DFT-LDA gives Sr2TiMoO6 in I4/m a formation energy of -3.18 eV/atom.
GGA-PBE gives Y2Ni3Si5 in Ibam a formation energy of -0.80 eV/atom.